Relaxed structures from a DFT study of these cases:
- an S vacancy with added Cl near the interface of amorphous HfO2 on monolayer WS2
- an S vacancy near the interface of amorphous HfO2 on monolayer WS2

They can include metastable forms and reference structures, such as a clean host or a free molecule. Learned potentials proposed many of the starting structures, and made any amorphous part.

A periodic cell (ClH8Hf46O96S31W16, net moment 1 μB), relaxed in HSE06+D3(BJ):
198
Lattice="12.6808 0 0 0 10.9819 0 0 0 19.6542" pbc="T T T"
S 0.608 1.415 1.53
S 10.149 1.436 1.491
S 11.691 4.144 1.53
S 0.601 6.893 1.522
S 6.907 6.905 1.529
S 10.1 6.867 1.495
S 8.516 9.621 1.484
S 11.712 9.65 1.486
S 2.191 9.664 1.538
S 3.765 1.409 1.574
S 6.906 1.418 1.595
S 8.485 4.136 1.554
S 2.181 4.151 1.566
S 5.347 4.151 1.565
S 3.743 6.927 1.57
S 5.322 9.692 1.578
W 8.577 0.472 2.967
W 10.119 8.714 3.019
W 2.16 0.501 3.108
W 11.696 0.49 3.059
W 0.586 3.235 3.1
W 3.759 3.245 3.122
W 10.096 3.243 3.087
W 6.911 3.256 3.132
W 2.169 5.989 3.102
W 5.335 6.001 3.098
W 8.504 5.989 3.068
W 11.689 5.981 3.066
W 0.595 8.728 3.061
W 3.752 8.748 3.116
W 6.917 8.741 3.075
W 5.321 0.508 3.153
S 8.538 9.652 4.548
S 0.553 1.398 4.637
S 10.065 1.389 4.604
S 8.524 4.179 4.644
S 11.678 4.168 4.632
S 0.578 6.908 4.63
S 6.935 6.92 4.629
S 10.092 6.909 4.589
S 2.147 9.643 4.649
S 11.686 9.626 4.581
S 3.712 1.418 4.678
S 2.166 4.163 4.662
S 5.328 4.2 4.661
S 3.752 6.91 4.654
S 5.35 9.635 4.67
Cl 6.745 1.526 4.906
H 8.288 10.109 6.685
H 10.491 7.434 6.957
O 1.696 2.034 7.245
H 8.238 3.418 7.166
O 11.092 10.65 7.275
O 11.267 2.573 7.353
O 11.353 7.515 7.373
O 8.348 10.789 7.36
H 5.507 5.431 7.466
Hf 9.935 1.194 7.561
O 0.803 4.766 7.636
O 5.935 6.293 7.572
O 2.841 6.62 7.661
O 4.532 3.886 7.819
O 3.51 9.796 7.843
O 8.159 2.813 7.917
O 1.11 9.777 7.976
Hf 2.297 0.519 8.338
O 4.373 1.092 8.277
Hf 2.801 4.733 8.307
Hf 0.251 2.858 8.355
O 10.21 5.005 8.357
Hf 11.857 9.286 8.421
O 6.765 8.98 8.504
Hf 11.988 5.822 8.586
Hf 5.789 2.594 8.682
Hf 2.454 8.225 8.651
Hf 5.18 10.215 8.866
O 0.495 7.52 9.08
O 6.701 0.676 9.267
O 0.261 1.118 9.318
Hf 6.408 7.051 9.279
O 9.907 8.839 9.422
Hf 8.306 10.055 9.421
O 9.67 0.717 9.456
O 8.307 6.425 9.456
O 2.171 3.211 9.607
O 6.694 4.375 9.584
Hf 8.819 4.402 9.628
O 4.502 8.082 9.591
O 12.447 4.256 9.904
O 2.921 5.538 10.195
O 2.375 0.174 10.341
O 12.331 9.706 10.374
O 5.159 2.536 10.547
O 11.407 6.544 10.47
O 10.312 3.19 10.608
O 2.267 8.283 10.774
O 4.997 10.563 10.799
O 7.659 8.536 10.872
Hf 9.425 7.347 10.956
O 7.761 2.638 11.05
O 5.699 6.212 11.097
Hf 0.384 0.523 11.21
Hf 0.089 7.944 11.197
Hf 9.515 1.563 11.343
Hf 3.827 6.973 11.317
O 8.084 10.921 11.331
O 9.472 5.34 11.395
Hf 6.312 1.062 11.451
Hf 2.173 3.983 11.482
Hf 6.062 4.153 11.581
Hf 11.411 4.669 11.653
Hf 3.251 10.189 11.881
O 0.732 5.401 11.988
O 1.017 2.295 12.12
O 10.851 8.257 12.144
O 11.256 0.765 12.217
O 4.11 4.236 12.317
O 4.432 8.594 12.512
O 1.287 10.232 12.506
Hf 7.486 9.294 12.785
O 8.498 7.396 13.013
O 0.739 7.873 13.049
O 3.768 0.628 13.068
O 6.081 2.428 13.067
O 7.41 4.679 13.062
O 2.986 6.534 13.161
O 6.352 10.868 13.2
O 9.031 1.695 13.322
O 11.532 3.582 13.387
O 9.178 9.829 13.543
O 2.013 4.02 13.707
O 11.417 6.152 13.677
Hf 1.013 6.066 14.006
Hf 10.279 7.945 14.075
Hf 10.407 0.361 14.156
Hf 0.551 2.595 14.163
O 5.251 5.958 14.221
Hf 7.765 3.022 14.305
Hf 7.284 6.289 14.424
Hf 4.25 7.743 14.357
O 6.41 8.315 14.415
Hf 0.833 9.443 14.403
Hf 5.127 0.895 14.468
Hf 3.868 4.473 14.468
O 11.48 9.587 14.555
O 0.931 0.535 14.69
O 2.786 9.094 14.863
O 4.02 2.507 15.162
Hf 10.797 4.783 15.194
O 9.231 6.182 15.157
O 0.171 4.555 15.342
O 11.67 1.76 15.366
O 0.582 7.53 15.394
O 9.417 3.278 15.475
O 7.046 4.537 15.538
O 2.667 5.832 15.494
O 6.753 1.795 15.558
O 4.936 10.304 15.693
O 9.416 0.539 15.831
O 9.183 8.708 15.898
O 1.493 2.587 16.128
O 4.47 7.807 16.387
O 11.218 6.525 16.458
O 7.077 6.941 16.501
O 4.516 4.514 16.621
Hf 6.295 8.902 16.611
Hf 0.513 0.717 16.735
O 0.877 9.666 16.663
Hf 3.122 9.504 16.871
Hf 10.454 2.085 17.055
Hf 3.462 2.454 17.121
Hf 9.409 7.114 17.135
O 11.061 4.073 17.177
O 7.306 10.524 17.184
O 2.569 0.53 17.323
Hf 0.456 3.978 17.311
Hf 0.061 7.718 17.266
O 11.298 0.127 17.43
Hf 6.431 5.075 17.353
Hf 9.49 10.182 17.369
Hf 6.976 1.559 17.524
Hf 3.031 5.981 17.467
O 2.291 7.907 17.825
O 5.032 1.574 17.943
O 0.867 5.915 17.871
O 12.463 2.208 18.029
O 10.847 8.456 17.956
O 2.478 3.991 18.067
O 8.969 1.277 18.208
O 7.052 3.44 18.162
O 4.876 9.444 18.171
O 8.396 5.663 18.254
O 8.206 8.515 18.273
O 4.892 6.076 18.55
H 5.06 10.316 18.541
H 8.765 4.873 18.654
H 5.051 6.851 19.093
H 8.106 8.401 19.219

A periodic cell (ClH8Hf46O96S31W16, net moment 1 μB), relaxed in HSE06+D3(BJ):
198
Lattice="12.6808 0 0 0 10.9819 0 0 0 19.6542" pbc="T T T"
S 7.565 1.381 1.546
S 9.188 4.123 1.531
S 12.351 4.123 1.528
S 2.787 4.165 1.491
S 6.04 4.171 1.468
S 1.244 6.898 1.498
S 4.404 6.923 1.525
S 7.596 6.905 1.497
S 10.765 6.88 1.497
S 2.836 9.67 1.534
S 9.175 9.664 1.539
S 12.355 9.653 1.503
S 1.262 1.377 1.552
S 4.409 1.397 1.594
S 10.766 1.401 1.561
S 6.002 9.671 1.556
W 4.425 3.316 2.97
W 6.013 5.986 3.042
W 9.172 5.976 3.05
W 10.778 8.712 3.045
W 2.817 0.471 3.131
W 6.003 0.473 3.133
W 9.165 0.491 3.095
W 12.352 0.471 3.096
W 1.254 3.217 3.092
W 7.579 3.23 3.067
W 10.768 3.238 3.097
W 2.823 5.983 3.055
W 12.352 5.972 3.055
W 1.248 8.713 3.058
W 4.417 8.734 3.087
W 7.586 8.713 3.068
S 10.751 1.396 4.642
S 2.87 4.143 4.603
S 5.983 4.152 4.59
S 9.162 4.159 4.62
S 12.358 4.164 4.631
S 1.252 6.883 4.612
S 4.423 6.882 4.605
S 7.59 6.881 4.606
S 10.754 6.883 4.59
S 2.81 9.595 4.64
S 9.187 9.601 4.588
S 12.351 9.602 4.605
S 1.225 1.394 4.652
S 7.59 1.42 4.65
S 6.021 9.598 4.651
Cl 4.411 1.2 4.871
H 9.034 10.11 6.701
H 11.272 7.428 6.967
O 2.487 2.022 7.238
H 9.016 3.405 7.163
O 11.89 10.658 7.284
O 12.059 2.57 7.352
O 12.14 7.513 7.372
O 9.15 10.782 7.376
H 6.305 5.431 7.458
Hf 10.723 1.196 7.572
O 1.601 4.763 7.635
O 6.732 6.293 7.576
O 3.637 6.62 7.665
O 5.331 3.882 7.82
O 4.303 9.795 7.849
O 8.95 2.812 7.925
O 1.902 9.776 7.979
Hf 3.089 0.516 8.343
O 5.171 1.092 8.275
Hf 1.047 2.856 8.35
Hf 3.6 4.733 8.307
O 11.005 5.005 8.357
Hf 12.647 9.285 8.422
O 7.561 8.98 8.508
Hf 0.103 5.821 8.585
Hf 6.588 2.593 8.686
Hf 3.247 8.225 8.653
Hf 5.975 10.214 8.87
O 1.287 7.52 9.078
O 7.496 0.674 9.275
O 1.059 1.121 9.32
Hf 7.204 7.049 9.281
O 10.704 8.837 9.427
Hf 9.101 10.053 9.43
O 10.464 0.715 9.466
O 9.104 6.425 9.458
O 2.967 3.208 9.604
O 7.49 4.376 9.589
Hf 9.616 4.403 9.628
O 5.298 8.08 9.592
O 0.56 4.254 9.9
O 3.721 5.533 10.196
O 3.17 0.174 10.347
O 0.445 9.707 10.374
O 12.204 6.542 10.471
O 5.955 2.536 10.551
O 11.107 3.189 10.608
O 3.061 8.28 10.773
O 5.791 10.562 10.802
O 8.456 8.534 10.877
Hf 10.222 7.345 10.96
O 8.555 2.637 11.056
O 6.496 6.212 11.101
Hf 1.178 0.522 11.212
Hf 0.884 7.945 11.197
Hf 10.309 1.564 11.35
Hf 4.624 6.973 11.315
O 8.879 10.92 11.338
O 10.268 5.338 11.396
Hf 7.106 1.06 11.454
Hf 2.973 3.979 11.482
Hf 6.861 4.152 11.586
Hf 12.208 4.666 11.652
Hf 4.046 10.19 11.886
O 1.529 5.395 11.987
O 1.813 2.294 12.12
O 11.648 8.256 12.147
O 12.052 0.765 12.221
O 4.908 4.232 12.32
O 5.227 8.592 12.512
O 2.081 10.231 12.507
Hf 8.284 9.294 12.789
O 9.296 7.395 13.017
O 1.537 7.871 13.048
O 4.565 0.632 13.069
O 6.879 2.427 13.073
O 8.209 4.679 13.067
O 3.783 6.53 13.158
O 7.146 10.866 13.202
O 9.827 1.694 13.329
O 12.329 3.582 13.388
O 9.974 9.828 13.55
O 2.811 4.018 13.709
O 12.216 6.152 13.679
Hf 1.81 6.064 14.005
Hf 11.077 7.944 14.079
Hf 11.204 0.361 14.161
Hf 1.349 2.595 14.164
O 6.051 5.956 14.221
Hf 8.563 3.023 14.312
Hf 8.083 6.29 14.428
Hf 5.042 7.738 14.355
O 7.206 8.315 14.416
Hf 1.63 9.442 14.403
Hf 5.925 0.899 14.468
Hf 4.667 4.472 14.469
O 12.277 9.586 14.557
O 1.729 0.535 14.69
O 3.585 9.097 14.857
O 4.819 2.508 15.165
Hf 11.596 4.784 15.197
O 10.031 6.185 15.161
O 0.971 4.554 15.343
O 12.468 1.76 15.369
O 1.382 7.53 15.392
O 10.216 3.279 15.479
O 7.848 4.541 15.543
O 3.469 5.836 15.492
O 7.551 1.794 15.564
O 5.734 10.308 15.693
O 10.215 0.539 15.837
O 9.987 8.708 15.907
O 2.292 2.586 16.129
O 5.264 7.809 16.383
O 12.02 6.522 16.461
O 7.877 6.949 16.51
O 5.318 4.516 16.622
Hf 7.087 8.906 16.604
Hf 1.313 0.718 16.735
O 1.677 9.667 16.66
Hf 3.918 9.505 16.867
Hf 11.253 2.085 17.058
Hf 4.263 2.452 17.123
Hf 10.215 7.116 17.142
O 11.863 4.072 17.179
O 8.107 10.515 17.193
O 3.368 0.53 17.323
Hf 1.258 3.977 17.312
Hf 0.866 7.717 17.267
O 12.1 0.129 17.436
Hf 7.231 5.077 17.358
Hf 10.295 10.181 17.376
Hf 7.774 1.554 17.53
Hf 3.833 5.983 17.467
O 3.089 7.909 17.823
O 1.671 5.913 17.871
O 5.83 1.572 17.95
O 0.585 2.209 18.033
O 11.663 8.456 17.957
O 3.282 3.991 18.063
O 9.77 1.277 18.213
O 7.849 3.437 18.16
O 5.673 9.444 18.165
O 9.198 5.661 18.253
O 9.041 8.52 18.302
O 5.692 6.093 18.541
H 5.856 10.315 18.537
H 9.568 4.872 18.656
H 5.852 6.873 19.076
H 8.944 8.382 19.244

A periodic cell (ClH8Hf46O96S31W16, charge -1), relaxed in HSE06+D3(BJ):
198
Lattice="12.6808 0 0 0 10.9819 0 0 0 19.6542" pbc="T T T"
S 6.829 1.55 1.364
S 8.436 9.836 1.445
S 0.488 1.549 1.494
S 3.664 1.537 1.456
S 10.004 1.545 1.482
S 2.072 4.293 1.502
S 5.27 4.286 1.451
S 8.407 4.279 1.47
S 11.59 4.285 1.492
S 0.495 7.037 1.482
S 6.832 7.047 1.461
S 10.002 7.032 1.471
S 3.652 7.06 1.494
S 2.082 9.797 1.479
S 5.23 9.83 1.467
S 11.598 9.799 1.466
W 2.08 0.639 3.035
W 11.582 0.627 3.039
W 5.308 0.682 2.966
W 8.347 0.679 2.959
W 6.832 3.306 2.959
W 3.69 3.368 3.012
W 9.984 3.372 3.037
W 2.086 6.128 3.04
W 5.255 6.127 3.012
W 8.403 6.121 3.015
W 11.585 6.125 3.031
W 0.497 8.872 3.021
W 3.67 8.892 3.033
W 6.832 8.907 2.986
W 10.002 8.883 3.001
W 0.491 3.372 3.054
S 3.728 1.549 4.549
S 5.292 4.253 4.536
S 8.38 9.845 4.518
S 5.295 9.861 4.549
S 0.483 1.538 4.59
S 9.911 1.534 4.572
S 8.364 4.244 4.554
S 2.111 4.285 4.584
S 11.573 4.299 4.589
S 0.499 7.042 4.58
S 3.688 7.048 4.579
S 9.975 7.049 4.556
S 6.829 7.073 4.551
S 2.081 9.791 4.584
S 11.585 9.765 4.557
Cl 6.48 1.74 6.305
H 10.577 7.365 6.909
H 7.691 0.115 7.025
O 1.734 1.939 7.24
O 11.397 2.529 7.29
H 8.556 3.285 7.256
O 11.201 10.576 7.293
H 5.542 5.396 7.443
O 11.424 7.443 7.357
O 8.521 10.745 7.378
Hf 10.082 1.15 7.646
O 0.842 4.722 7.623
O 5.968 6.255 7.573
O 2.871 6.61 7.636
O 4.497 3.882 7.805
O 3.534 9.73 7.849
O 1.135 9.682 8.005
O 8.622 2.778 8.075
Hf 0.329 2.811 8.344
Hf 2.808 4.743 8.309
Hf 2.287 0.432 8.358
O 4.292 1.024 8.418
O 10.262 5 8.385
Hf 11.876 9.196 8.441
O 6.789 8.96 8.497
Hf 5.699 2.518 8.584
Hf 12.034 5.769 8.6
Hf 2.486 8.174 8.681
Hf 5.185 10.161 8.901
O 0.538 7.45 9.12
O 6.725 0.597 9.277
O 0.285 1.077 9.332
Hf 6.446 7.042 9.259
O 9.932 8.742 9.416
Hf 8.358 10.01 9.409
O 9.815 0.594 9.531
O 6.747 4.198 9.52
O 8.305 6.333 9.485
O 2.219 3.179 9.601
Hf 8.866 4.314 9.62
O 4.534 8.04 9.611
O 12.51 4.206 9.919
O 2.9 5.533 10.195
O 2.371 0.092 10.372
O 12.354 9.643 10.395
O 11.438 6.487 10.487
O 5.186 2.455 10.564
O 10.371 3.116 10.624
O 2.307 8.228 10.816
O 5.01 10.501 10.832
O 7.683 8.474 10.861
O 5.728 6.117 11.029
Hf 9.448 7.268 10.954
O 7.814 2.578 11.111
Hf 0.401 0.46 11.222
Hf 0.119 7.883 11.221
Hf 3.873 6.898 11.333
O 8.126 10.857 11.331
Hf 6.345 1.007 11.429
Hf 9.554 1.498 11.371
O 9.515 5.271 11.42
Hf 2.18 3.94 11.467
Hf 6.095 4.064 11.527
Hf 11.443 4.609 11.655
Hf 3.262 10.111 11.899
O 0.754 5.364 12.006
O 1.035 2.247 12.119
O 10.869 8.195 12.154
O 11.295 0.71 12.265
O 4.127 4.217 12.286
O 4.482 8.525 12.512
O 1.294 10.172 12.529
Hf 7.512 9.243 12.771
O 8.515 7.338 13.006
O 3.757 0.54 13.114
O 6.09 2.367 13.075
O 7.414 4.623 13.052
O 0.761 7.819 13.076
O 3.013 6.486 13.178
O 6.376 10.814 13.191
O 9.062 1.623 13.354
O 11.558 3.535 13.402
O 9.198 9.768 13.555
O 2.037 3.963 13.705
O 11.449 6.107 13.703
Hf 1.038 6.011 14.021
Hf 10.296 7.888 14.075
Hf 10.432 0.295 14.181
Hf 0.572 2.541 14.164
O 5.276 5.912 14.217
Hf 7.783 2.965 14.292
Hf 3.895 4.423 14.448
Hf 7.309 6.229 14.411
Hf 4.282 7.697 14.36
O 6.443 8.263 14.412
Hf 0.853 9.386 14.422
Hf 5.154 0.844 14.456
O 11.499 9.516 14.58
O 0.945 0.479 14.702
O 2.812 9.042 14.865
O 4.048 2.463 15.152
Hf 10.82 4.733 15.203
O 9.257 6.141 15.157
O 11.692 1.708 15.376
O 0.196 4.5 15.351
O 0.618 7.472 15.418
O 9.436 3.232 15.477
O 7.074 4.485 15.53
O 2.69 5.764 15.499
O 6.783 1.742 15.564
O 4.973 10.247 15.689
O 9.439 0.484 15.854
O 9.189 8.666 15.92
O 1.517 2.533 16.13
O 4.501 7.754 16.383
O 11.243 6.47 16.479
O 7.102 6.89 16.499
O 4.545 4.462 16.618
Hf 6.333 8.853 16.597
Hf 0.54 0.667 16.743
O 0.903 9.615 16.676
Hf 3.155 9.452 16.87
Hf 10.477 2.036 17.059
Hf 3.491 2.407 17.109
Hf 9.434 7.07 17.139
O 11.087 4.02 17.183
O 7.332 10.468 17.211
O 2.601 0.477 17.317
Hf 0.484 3.927 17.316
Hf 6.454 5.028 17.342
Hf 0.089 7.665 17.283
O 11.326 0.08 17.444
Hf 9.515 10.134 17.398
Hf 7 1.508 17.533
Hf 3.059 5.927 17.467
O 2.323 7.855 17.822
O 5.054 1.529 17.932
O 0.896 5.86 17.885
O 12.49 2.16 18.034
O 10.878 8.413 17.959
O 2.509 3.938 18.063
O 8.998 1.23 18.217
O 7.08 3.395 18.151
O 8.421 5.614 18.24
O 4.911 9.37 18.159
O 8.244 8.458 18.302
O 4.918 6.045 18.534
H 5.106 10.222 18.564
H 8.786 4.829 18.653
H 5.077 6.833 19.06
H 8.109 8.276 19.232

A periodic cell (ClH8Hf46O96S31W16, charge -2, net moment 1 μB), relaxed in HSE06+D3(BJ):
198
Lattice="12.6808 0 0 0 10.9819 0 0 0 19.6542" pbc="T T T"
S 6.837 1.523 1.343
S 3.628 1.552 1.414
S 5.28 4.272 1.449
S 8.437 9.807 1.432
S 0.49 1.55 1.484
S 10.048 1.56 1.452
S 2.067 4.299 1.487
S 8.408 4.263 1.475
S 11.596 4.29 1.481
S 0.496 7.038 1.472
S 3.658 7.05 1.484
S 6.838 7.038 1.462
S 10.002 7.019 1.464
S 2.085 9.794 1.465
S 5.243 9.803 1.455
S 11.604 9.796 1.456
W 5.25 0.708 2.916
W 8.415 0.701 2.918
W 2.083 0.643 3.017
W 11.59 0.629 3.029
W 6.829 3.261 2.962
W 0.494 3.375 3.042
W 3.678 3.366 2.993
W 10.004 3.367 3.028
W 2.088 6.127 3.029
W 5.261 6.115 3.005
W 8.405 6.109 3.012
W 11.59 6.123 3.023
W 0.502 8.872 3.009
W 3.673 8.886 3.014
W 6.836 8.898 2.982
W 10.01 8.874 2.985
S 3.721 1.558 4.541
S 5.289 4.231 4.528
S 8.365 4.22 4.549
S 9.979 7.046 4.55
S 6.831 7.063 4.545
S 11.589 9.762 4.543
S 5.285 9.883 4.519
S 8.398 9.86 4.488
S 0.492 1.538 4.578
S 9.925 1.537 4.575
S 2.112 4.287 4.572
S 11.582 4.301 4.581
S 0.504 7.044 4.569
S 3.692 7.045 4.567
S 2.089 9.791 4.566
Cl 6.471 1.711 6.336
H 10.643 7.385 6.831
H 7.689 0.045 6.987
H 8.524 3.301 7.249
O 1.736 1.961 7.264
O 11.386 2.541 7.319
O 11.206 10.601 7.309
H 5.538 5.407 7.434
O 11.444 7.46 7.36
O 8.516 10.72 7.383
Hf 10.057 1.164 7.603
O 0.841 4.731 7.638
O 5.961 6.263 7.591
O 2.872 6.614 7.659
O 4.5 3.888 7.825
O 3.534 9.742 7.864
O 1.136 9.695 8.02
O 8.61 2.802 8.071
Hf 2.808 4.744 8.317
Hf 2.289 0.447 8.368
O 4.29 1.035 8.443
Hf 0.321 2.821 8.359
O 10.267 5.015 8.396
Hf 11.876 9.213 8.443
O 6.786 8.967 8.51
Hf 5.708 2.523 8.585
Hf 12.037 5.785 8.604
Hf 2.486 8.185 8.689
Hf 5.187 10.172 8.909
O 0.54 7.461 9.135
O 6.728 0.601 9.294
O 0.297 1.087 9.348
Hf 6.447 7.05 9.269
O 9.938 8.757 9.429
Hf 8.359 10.022 9.409
O 9.792 0.625 9.508
O 6.749 4.21 9.532
O 8.308 6.344 9.491
O 2.22 3.188 9.62
Hf 8.869 4.325 9.621
O 4.535 8.048 9.622
O 12.51 4.22 9.93
O 2.904 5.538 10.207
O 2.377 0.1 10.385
O 12.355 9.656 10.402
O 11.441 6.5 10.496
O 5.195 2.46 10.575
O 10.372 3.13 10.631
O 2.309 8.238 10.824
O 5.015 10.505 10.843
O 7.684 8.48 10.871
O 5.731 6.125 11.041
Hf 9.451 7.28 10.961
O 7.817 2.583 11.116
Hf 0.409 0.469 11.232
Hf 0.119 7.898 11.228
Hf 3.876 6.908 11.337
O 8.133 10.862 11.338
Hf 6.35 1.012 11.437
Hf 9.556 1.505 11.362
O 9.517 5.284 11.426
Hf 2.187 3.951 11.48
Hf 6.099 4.068 11.535
Hf 11.444 4.622 11.661
Hf 3.267 10.118 11.91
O 0.755 5.37 12.017
O 1.042 2.253 12.133
O 10.871 8.205 12.163
O 11.296 0.718 12.261
O 4.132 4.214 12.297
O 4.485 8.531 12.521
O 1.298 10.176 12.538
Hf 7.514 9.247 12.78
O 8.52 7.344 13.014
O 3.764 0.541 13.129
O 6.096 2.37 13.086
O 7.422 4.624 13.058
O 0.764 7.826 13.083
O 3.013 6.492 13.177
O 6.381 10.819 13.203
O 9.066 1.631 13.351
O 11.563 3.545 13.408
O 9.201 9.774 13.559
O 2.04 3.973 13.717
O 11.451 6.116 13.711
Hf 1.041 6.02 14.029
Hf 10.296 7.895 14.086
Hf 10.434 0.304 14.179
Hf 0.573 2.55 14.172
O 5.28 5.915 14.213
Hf 7.784 2.965 14.305
Hf 7.312 6.232 14.415
Hf 4.282 7.697 14.368
O 6.444 8.265 14.417
Hf 0.855 9.393 14.432
Hf 5.162 0.847 14.474
Hf 3.899 4.428 14.458
O 11.502 9.525 14.58
O 0.946 0.486 14.706
O 2.814 9.047 14.873
O 4.047 2.465 15.155
Hf 10.822 4.74 15.211
O 9.26 6.143 15.164
O 11.691 1.716 15.376
O 0.2 4.511 15.359
O 0.612 7.481 15.425
O 9.441 3.237 15.479
O 7.073 4.489 15.531
O 2.698 5.783 15.499
O 6.786 1.747 15.582
O 4.972 10.25 15.704
O 9.443 0.487 15.849
O 9.194 8.665 15.916
O 1.513 2.541 16.134
O 4.503 7.753 16.383
O 11.243 6.476 16.489
O 7.108 6.886 16.496
O 4.546 4.47 16.61
Hf 6.339 8.847 16.617
Hf 0.539 0.674 16.748
O 0.903 9.623 16.68
Hf 3.164 9.463 16.879
Hf 10.476 2.041 17.063
Hf 3.488 2.418 17.114
O 11.088 4.026 17.185
Hf 9.433 7.075 17.15
O 7.333 10.476 17.195
O 2.601 0.484 17.315
Hf 0.483 3.936 17.326
Hf 6.461 5.029 17.349
Hf 0.089 7.675 17.293
O 11.327 0.085 17.438
Hf 9.512 10.142 17.398
Hf 3.064 5.941 17.473
Hf 6.991 1.506 17.562
O 2.321 7.864 17.818
O 5.045 1.552 17.933
O 0.897 5.872 17.883
O 12.487 2.166 18.032
O 10.87 8.423 17.96
O 7.097 3.397 18.14
O 2.508 3.954 18.056
O 9.001 1.222 18.21
O 8.415 5.622 18.243
O 4.917 9.33 18.163
O 8.223 8.466 18.282
O 4.923 6.032 18.526
H 8.764 4.876 18.737
H 5.117 10.101 18.703
H 5.079 6.741 19.154
H 8.092 8.358 19.226
